gas-phase reaction Al(N(CH3)2)2I → Al(N(CH3)2)(CH3N)I + CH3 by ωB97M-V//PBE0-D3(BJ) (remark: not checked against measurements) → ΔH_298K of reaction 362.8 kJ/mol